Compound, Symmetry, Method, Result
CmMo2O7F, "P2/c, monoclinic", DFT-r2SCAN, average QTAIM atomic volume of Cm 17.1 Å^3; average Bader volume of Mo 9.7 Å^3; average Bader volume of O 15.8 Å^3; average Bader volume of F 17.8 Å^3
Al2 Hf1 Rh1, "Cmcm, orthorhombic", DFT-r2SCAN, occupation n_5d per Hf atom 2.9; E_F-referenced center of mass of the occupied Hf 5d partial DOS -2.30 eV; occupation n_4d per Rh atom 8.4; E_F-referenced center of mass of the occupied Rh 4d partial DOS -3.04 eV; occupation n_3p per Al atom 2.2; E_F-referenced center of mass of the occupied Al 3p partial DOS -3.22 eV